formula  space group  system  method  remark  isotropic component of the ⁵⁷Fe A tensor [MHz]  anisotropic ⁵⁷Fe hyperfine coupling constant b (A∥ = a + 2b) [MHz]
hexagonal gallium nitride  -  S_N–Fe_Ga, charge +1, spin 5/2, about C3v symmetry, nucleus: Fe with 3 N at 1.93 Å and 1 S at 2.29 Å, part of the defect and with the most spin  DD-PBE0 on HSE06 geometries  transition-metal guests' couplings missed their lab check; the orbital term is left out, and may be large  -7.63  -0.17
diamond-cubic germanium  -  Fe_i, at the measured lattice, charge +1, spin 3/2, about C3v symmetry, nucleus: Fe with 10 Ge at 2.52 to 2.92 Å, part of the defect and with the most spin  r²SCAN on HSE06 geometries  transition-metal guests' couplings missed their lab check; the orbital term is left out, and may be large  -8.93  1.57
hafnium silicate  I4_1/amd, no. 141  Fe_Hf, charge 0, spin 3, about C1 symmetry, nucleus: Fe with 6 O at 1.99 to 2.14 Å, part of the defect and with the most spin  HSE06  transition-metal guests' couplings missed their lab check; the ground state is unsure; the orbital term is left out, and may be large  -18.6  0.18